Simulation summary

r2SCAN run on the bcc W(110) / D513 Ni2Al3(11-20) junction, listed from the bottom up, matched at 9:2 surface cells, strained by up to 1.6%, each crystal's close-packed rows turned from the last one's by 12° (remark: an idealized interface) finished: Bader charge transfer per unit area, bottom W (positive when this W donates electrons) = -2.8 e/nm², Bader-partitioned net charge per unit area of the upper Ni₂Al₃ = 2.8 e/nm²
r2SCAN run on the bcc W(110) / 6 atomic planes of Ta-terminated anti-CdI2-type Ta2N(0001) / bcc W(110) junction, listed from the bottom up, matched at 9:8:9 surface cells, strained by up to 2.1%, close-packed rows parallel (remark: an idealized interface) finished: Bader charge transfer per unit area, bottom W (positive when this W donates electrons) = -2.7 e/nm², areal Bader charge density of the Ta₂N = 5.4 e/nm², σ_Bader(W, top) = -2.7 e/nm²